First-principles data

RhPt2Ga2 (space group P-3m1), (10-11) surface, 8.8 Å film / HSE12 (remark: doubtful: it includes the strain energy of another functional's geometry) / γ_surf 1.6 J/m2
Mo4Nb5(101) surface (space group I4/mmm), 12.1 Å thick film / BEEF-vdW (remark: doubtful: it includes the strain energy of another functional's geometry) / γ_surf 2.9 J/m2
AgMnO4(010) surface (space group P2_1/c), 12.5 Å thick film / HSE12s (remark: doubtful: it includes the strain energy of another functional's geometry) / γ_surf 0.1 J/m2
SbScTi2(110) surface (space group Cmcm), 7.8 Å thick film / r2SCAN / γ_surf 1.9 J/m2
CuInPd2Sc4(10-10) surface (space group R-3m), 5.4 Å thick film / HSE12 (remark: doubtful: it includes the strain energy of another functional's geometry) / γ_surf 1.4 J/m2
Ag8Al(001) surface (space group I4/mmm), 8.1 Å thick film / r2SCAN / γ_surf 1.1 J/m2
In2IrRh(110) surface (space group Fm-3m), 6.8 Å thick film / HISS+SOC (remark: doubtful: it includes the strain energy of another functional's geometry) / γ_surf 1.4 J/m2
Fe2Ni3Cu (space group P4/mmm), (110) surface, 3.5 Å film / N12 (remark: doubtful: it includes the strain energy of another functional's geometry) / γ_surf 2.4 J/m2
InLaPdPt(11-20) surface (space group R3m), 9.2 Å thick film / PET-OMat-S (machine-learned potential) / γ_surf 0.9 J/m2
CaMg5P4(11-20) surface (space group P-3m1), 4.2 Å thick film / PET-MAD-S 1.6+D3(BJ) (machine-learned potential) / γ_surf 1.1 J/m2
Mg3ZrCu4 (space group R-3m), (10-10) surface, 5.1 Å film / MACE-MPA-0 (machine-learned potential) (remark: doubtful: the cells may differ in a second way, such as a distortion that only some of them made, so their differences needn't come from the stated change) / γ_surf 1.1 J/m2
MoPd3 (space group R-3m), (11-20) surface, 8.2 Å film / HSE06 (remark: doubtful: it includes the strain energy of another functional's geometry) / γ_surf 1.8 J/m2